First-principles data

r2SCAN gives K4As2O5 [Cm] a distance to the next valence band of 0.45 eV.

r2SCAN+rVV10 predicts that Cs4Al2S5 [P-1] has a distance to the next valence band of 0.00 eV.